Calculated properties

InGe2NbO8 (I-4m2); v2-sregTM (remark: doubtful); hole mass (harmonic mean over directions) 2.775 m_e
Ni₃Ba₂ (#164); PBEsol; volume 26.7 Å³ per atom